DFT results

ωB97M-V//ωB97X-D3(BJ) gives AlH(CH3)2 + SiCl2 → Al(SiHCl2)(CH3)2 (insertion, gas phase) an enthalpy change from reactants to products at 298 K of -130.3 kJ mol⁻¹, a Gibbs free energy of the products relative to the reactants at 100 °C and 1 bar of -74.0 kJ mol⁻¹, a Gibbs free energy of the products relative to the reactants at 200 °C and 1 bar of -57.8 kJ mol⁻¹, a Gibbs free energy of the products relative to the reactants at 300 °C and 1 bar of -41.6 kJ mol⁻¹ and a Gibbs free energy of the products relative to the reactants at 400 °C and 1 bar of -25.4 kJ mol⁻¹.
ωB97M-V//ωB97X-D3(BJ) gives the gas-phase reaction MoOF4 + SiCl(OSiH3)3 → MoOClF3 + SiF(OSiH3)3 (second reactant: a molecular model of a chloride; surface modeled: silica) (remark: not checked against measurements) an enthalpy change from reactants to products at 298 K of -29.0 kJ mol⁻¹, a Gibbs free energy of the products relative to the reactants at 100 °C and 1 bar of -26.8 kJ mol⁻¹, a Gibbs free energy of the products relative to the reactants at 200 °C and 1 bar of -26.7 kJ mol⁻¹, a Gibbs free energy of the products relative to the reactants at 300 °C and 1 bar of -26.7 kJ mol⁻¹ and a Gibbs free energy of the products relative to the reactants at 400 °C and 1 bar of -26.7 kJ mol⁻¹.
PBE0-D3(BJ) gives the gas-phase reaction SiH2Br2 → SiBr2 + H2 a reaction enthalpy change, ΔH_rxn (298 K) of 147.4 kJ mol⁻¹ and a molar reaction entropy Δ_rS_m at 298 K and 1 bar of 125 J/(mol K).
PW6B95-D3(BJ)//ωB97X-D3(BJ) predicts that the vapor-phase conversion of Zn(C2H5)2 to Zn(N(CH3)2)(C2H5) by protonolysis with HN(CH3)2 (byproduct C2H6) has an enthalpy change from reactants to products at 298 K of -43.2 kJ mol⁻¹.
PBE0-D3(BJ)//ωB97X-D3(BJ) gives the vapor-phase conversion of Rh(CH2CHCH2)3 and AlH3 into RhH(CH2CHCH2)2 and AlH2(CH2CHCH2) by exchange of ligands (remark: not checked against measurements) an enthalpy change from reactants to products at 298 K of -7.4 kJ mol⁻¹.
r2SCAN-D4//PBE0-D3(BJ) gives the gas-phase reaction SiCl3OCH(CH2N(CH3)2)(CH3) → CH3N(CH3)CH2CHCH2 + SiCl3OH (remark: not checked against measurements) a molar enthalpy of reaction at 298 K of 78.9 kJ mol⁻¹.
PBE0-D3(BJ) gives the gas-phase reaction Te(OtBu)2 → Te(OH)(OtBu) + Me2C=CH2 (remark: not checked against measurements) a reaction enthalpy change, ΔH_rxn (298 K) of 73.4 kJ mol⁻¹ and a molar reaction entropy Δ_rS_m at 298 K and 1 bar of 196 J/(mol K).
ωB97M-V//ωB97X-D3(BJ) gives the gas-phase reaction Si(CH3)3(OCH3) + SiH(OSiH3)3 → Si(CH3)3(Si(OSiH3)3) + CH3OH (second reactant: a molecular model of a hydride; surface modeled: silica) (remark: not checked against measurements) an enthalpy change from reactants to products at 298 K of 124.1 kJ mol⁻¹, a Gibbs free energy of the products relative to the reactants at 100 °C and 1 bar of 126.9 kJ mol⁻¹, a Gibbs free energy of the products relative to the reactants at 200 °C and 1 bar of 128.0 kJ mol⁻¹, a Gibbs free energy of the products relative to the reactants at 300 °C and 1 bar of 129.1 kJ mol⁻¹ and a Gibbs free energy of the products relative to the reactants at 400 °C and 1 bar of 130.3 kJ mol⁻¹.
CCSD(T)//ωB97X-D3(BJ) gives the vapor-phase conversion of MoCl4 and Zn(C2H5)2 into Mo(C2H5)Cl3 and Zn(C2H5)Cl by exchange of ligands (remark: not checked against measurements) an enthalpy change from reactants to products at 298 K of -66.7 kJ mol⁻¹.
PBE0-D3(BJ)//ωB97X-D3(BJ) predicts that the gas-phase ligand exchange Al(N(CH3)2)3 + BH3 → AlH(N(CH3)2)2 + BH2N(CH3)2 (remark: not checked against measurements) has an enthalpy change from reactants to products at 298 K of -97.4 kJ mol⁻¹.
ωB97M-V//ωB97X-D3(BJ) predicts that the gas-phase reaction Ru(cyclo[CHCHCHCHN])(EtCp) + C6H5OH → Ru(OC6H5)(EtCp) + cyclo[CHCHCHCHNH] (second reactant: a molecular model of a phenolic hydroxyl; surface modeled: an oxidised carbon mask, or a resist) (remark: not checked against measurements; the new group bends back onto the metal, which a surface may not allow) has an enthalpy change from reactants to products at 298 K of 129.1 kJ mol⁻¹, a Gibbs free energy of the products relative to the reactants at 100 °C and 1 bar of 129.3 kJ mol⁻¹, a Gibbs free energy of the products relative to the reactants at 200 °C and 1 bar of 129.8 kJ mol⁻¹, a Gibbs free energy of the products relative to the reactants at 300 °C and 1 bar of 130.3 kJ mol⁻¹ and a Gibbs free energy of the products relative to the reactants at 400 °C and 1 bar of 130.9 kJ mol⁻¹.
RPBE//PBE0-D3(BJ) predicts that the gas-phase reaction WO2Cl2 → WO2Cl + Cl has a molar enthalpy of reaction at 298 K of 426.9 kJ mol⁻¹.
ωB97M-V//PBE0-D3(BJ) gives the gas-phase reaction AlEtCl2 → AlHCl2 + C2H4 (remark: not checked against measurements) a reaction enthalpy change, ΔH_rxn (298 K) of 130.3 kJ mol⁻¹, a Gibbs free energy of reaction at 298 K and 1 bar of 88 kJ mol⁻¹, a Gibbs free energy of reaction at 500 K and 1 bar of 58 kJ mol⁻¹ and a Gibbs free energy of reaction at 700 K and 1 bar of 29 kJ mol⁻¹.
r2SCAN-D4//ωB97X-D3(BJ) gives the gas-phase ligand exchange Ru(CH3)Cp(CO)2 + BH3 → RuHCp(CO)2 + BH2CH3 (remark: not checked against measurements) an enthalpy change from reactants to products at 298 K of -86.5 kJ mol⁻¹.
PBE0-D3(BJ)//ωB97X-D3(BJ) predicts that the gas-phase addition OsO4 + Si2H6 → OsO2(SiH3O)2 (remark: not checked against measurements) has an enthalpy change from reactants to products at 298 K of -252.0 kJ mol⁻¹.
PBE0-D3(BJ) gives the gas-phase reaction Mo(EtCp)(CO)2(NO) + NH3 → Mo(NH2)(CO)2(NO) + EtCpH (remark: not checked against measurements) a reaction enthalpy change, ΔH_rxn (298 K) of 204.4 kJ mol⁻¹ and a molar reaction entropy Δ_rS_m at 298 K and 1 bar of 56 J/(mol K).